| crystal | symmetry | system | functional | remark | result |
|---|---|---|---|---|---|
| single Mn impurity on a lattice site in the uppermost plane of the stepped (211) surface of Ir | - | - | rev-vdW-DF2 | this method missed its lab check on pure metals | substitution energy (Mn taken from a free Mn atom, Ir returned to solid Ir) -4.81 eV; segregation energy (from the like site 4.6 Å deep, negative if this site is favored) -0.37 eV |
| clean Ru(0001) | - | reaction Ta(NMe2)5 → C10H29N5Ta* + H* (by C-H scission; Ta(NMe2)5 = pentakis(dimethylamido)tantalum) at a full inhibitor layer of aniline (bound by aniline → C6H6N* + ½ H2; 1.9 per nm²), surface cell area 1.57 nm², p = 10 Pa | transition-state theory on optB88-vdW//r2SCAN+rVV10 | not checked against measurements; a product has no bond to the surface, and might desorb; with estimated vibrations | log10 of the reverse rate constant in s⁻¹ (250 °C) 11.2 |
| reaction Ti(CH3)2(Cp)* → Ti(CH3)2* + (Cp)* on Al-terminated Al3Ti(110) | - | - | rev-vdW-DF2 | this method puts whole depositions too far uphill | reaction energy (each species adsorbed separately) 0.53 eV |
| an O vacancy near the interface of HfO2/SiO2 on Si(001) | - | 0.5 Å into the amorphous SiO2 from interface 2, the first interface of SiO2 with HfO2, at a site bonded to 2 Hf + 1 Si, Fermi level at the VBM of Si, against O2 molecules | HISS | one site in one model; not checked against measurements | formation energy (charge 0) 6.08 eV |
| [Sn(C₂H₃N₃)(H₂O)₃]²⁺(aq) ⇌ [Sn(C₂H₃N₃)(OH)(H₂O)₂]⁺(aq) + H⁺(aq) | - | ligand, in any protonation state: 1,2,4-triazole | ωB97M-V/C-PCM//B3LYP-D4 with no outer waters and a literature proton hydration energy | the same calculation in ωB97M-V/SMD missed its lab check | pKa at 25 °C -6.8 |
| α-cristobalite SiO2(101) with 4.9 single silanols per nm² | - | reaction O-MoCl4* + AlMe3 → O-MoMeCl3* + AlMe2Cl (ligand swap with a co-reactant; following O-H* + MoCl5 → O-MoCl4* + HCl; the grafted Mo is bonded to one O of the surface), 1.63 nm² cell | r2SCAN+rVV10 | not checked against measurements | adsorption energy before reaction (negative if bound) -0.93 eV; reaction energy (from the separated reactants to the separated products) -0.77 eV; reaction energy (from the separated reactants to the adsorbed products, before desorption) -1.03 eV; desorption energy of the gaseous product 0.26 eV |
| gas-phase dissociative electron attachment e⁻ + GeMe2(CF3) → GeMe2⁻ + CF3 | - | - | PBE0-D3(BJ)//ωB97X-D3(BJ) | not checked against measurements | thermochemical threshold energy at 0 K 1.53 eV |
| ruthenium monosilicide | Pm3̄m, #221 | B interstitial, lowest-energy site, B coordinated by 2 Si and 4 Ru, B from B₂H₆ with H₂ as by-product | PBEsol on rescaled r2SCAN geometries | not checked against measurements | solution energy (without zero-point energy) 2.74 eV; solution energy (with zero-point energy from r2SCAN) 2.45 eV |